Q: What does GGA-PBE give for AuCuV2S4 (P-6m2)?
A: The formation energy per atom is -0.61 eV atom⁻¹.

Task: estimate the PBE+D3(BJ) result for AgZnN (P6$_{3}$/mmc).
Answer: formation energy per atom 0.48 eV atom⁻¹

Task: estimate the GGA-PBE result for SbNbO$_{4}$ (P2$_{1}$/c) (remark: doubtful: it includes the strain energy of another functional's geometry).
Answer: formation energy per atom -2.03 eV atom⁻¹

Q: What does PET-MAD-S 1.6 (machine-learned potential) give for Hg$_{5}$S$_{4}$Se (R3m)?
A: The formation energy per atom is -0.23 eV atom⁻¹.

Task: estimate the MACE-MPA-0 (machine-learned potential) result for Ta$_{4}$GeC$_{3}$ (P$\bar{4}$3m).
Answer: formation energy per atom 0.23 eV atom⁻¹

Task: estimate the PBE+D3 result for LiAsSe$_{2}$ (C2/m) (C2/m symmetry prior to optimization).
Answer: formation energy per atom -0.59 eV atom⁻¹

Task: estimate the PET-OMAD-S (machine-learned potential) result for Sn$_{3}$C$_{3}$Si$_{2}$ (P3m1) (remark: doubtful: it relaxed to a cell whose proportions differ from the given one's by over 8%).
Answer: formation energy per atom 0.56 eV atom⁻¹

Task: estimate the GGA-PBEsol result for lutetium orthotantalate (LuTaO$_{4}$) (P2$_{1}$/c) (remark: doubtful: it includes the strain energy of another functional's geometry).
Answer: formation energy per atom -3.37 eV atom⁻¹

Task: estimate the GGA-PBE result for Ca3SSe2 (P-6m2).
Answer: formation energy per atom -1.99 eV atom⁻¹

Task: estimate the LDA result for WMoGeSi$_{3}$ (P4mm).
Answer: formation energy per atom -0.41 eV atom⁻¹

Q: What does r²SCAN give for MgSnO2 (P4/nmm) (remark: doubtful: it includes the strain energy of another functional's geometry)?
A: The formation energy per atom is -1.95 eV atom⁻¹.

Task: estimate the LAK result for BeGeF4 (Pnma) (remark: doubtful: it includes the strain energy of another functional's geometry).
Answer: formation energy per atom -2.88 eV atom⁻¹